Simulation summary

Task: estimate the DFT-LDA result for HfPdPb [F-43m].
Answer: volume 20.9 Å³ per atom

Task: estimate the DFT (r2SCAN) result for GaAlNAs [P3m1].
Answer: density of states within about 0.2 eV of the Fermi level 0.114 states/eV per atom